NF3 adsorbed on a free monolayer of WS2, coverage 0.72 per nm², intact
functional: r2SCAN+rVV10
deformation energy of the surface: 0.00 eV
deformation energy of the adsorbate: 0.00 eV
interaction energy of the deformed adsorbate and surface: -0.18 eV
nonlocal dispersion term of the adsorption energy: -0.14 eV
zero-point energy change on adsorption: 0.01 eV
highest harmonic wavenumber of the adsorbate: 1037 cm-1

O3 at the H-terminated 4H-SiC(000-1) surface, one H atom per topmost C, coverage 1.02 per nm², intact
functional: r2SCAN+rVV10
remark: the gap nearly closes, so it's sensitive to the cell and method
deformation energy of the surface: 0.02 eV
deformation energy of the adsorbate: 0.07 eV
interaction energy of the deformed adsorbate and surface: -0.65 eV
nonlocal dispersion term of the adsorption energy: -0.13 eV
zero-point energy change on adsorption: 0.00 eV
highest harmonic wavenumber of the adsorbate: 1088 cm-1